Simulation summary

Task: estimate the HSE result for Ba12V4O19 (C2/m).
Answer: calculated gap of one spin 4.17 eV